Calculated properties

formula & space group & functional & VB spin splitting [meV] & VB spin-splitting coefficient α [eV Å] & energy separation of the spin-split conduction bands [meV] & conduction-band spin-splitting constant α [eV Å] \\
\hline
copper magnesium tin telluride (Cu2MgSnTe4) & I-4 & r2SCAN + SOC & 0.00 & 0.21 & 11 & 0.57 \\
K2Pd(SO4)2 & P-1 & r2SCAN + SOC & 0.00 & 0.00 & 0.00 & 0.00 \\
strontium zirconium oxide (Sr2Zr3O8) & C2/m & r2SCAN + SOC & 0.00 & 0.00 & 0.00 & 0.00 \\
Ba3O2Br2 & C2/m & r2SCAN + SOC & 0.00 & 0.00 & 0.00 & 0.00 \\